DFT results

[r²SCAN+rVV10] Li9Pd2O4F5 (space group Immm): formation energy with respect to competing phases = 16 meV/atom
[r²SCAN] Hf4In3 (space group P6/mmm, #191): formation energy with respect to competing phases = 22 meV/atom, density of states at the Fermi level = 0.28 per eV per atom
[r²SCAN+rVV10] NbIBr3 (space group C2, #5): formation energy with respect to competing phases = 29 meV/atom
[r²SCAN] LaIrAl2 (space group Cmcm, #63): formation energy with respect to competing phases = -11 meV/atom, density of states at the Fermi level = 0.71 per eV per atom